potassium platinum selenide KPt2Se3 (space group R-3m), Ir substituting for Pt (6-fold site), substituted fraction x = 1/8
functional: PW91
remark: doubtful: it includes the strain energy of another functional's geometry
substitutional energy: 0.9 eV

GaAlN2 (space group Cm), Zn substituting for Ga (site 1 of 2), 1 in 8
functional: revPBE+D3
remark: doubtful: the moment doesn't fit the electron count, so bands are partly filled on this k-mesh
net spin magnetic moment per cell: 0.653 μB
highest spin moment of any atom: 0.145 μB